reaction TiCpCl3* + H* → TiCl3* + CpH* on Al-terminated γ-TiAl(110) precovered with 6.6 H per nm², cell cross-section 1.37 nm^2 / rev-vdW-DF2 (remark: the layer rearranges into a lower form than its reference) / Ti-C distance in the transition state (breaking bond) 2.45 Å / C-H distance in the transition state (forming bond) 1.38 Å / magnitude of the transition state's imaginary frequency (rigid slab) 708 cm-1 / net Bader charge on the adsorbate in the transition state -1.52 e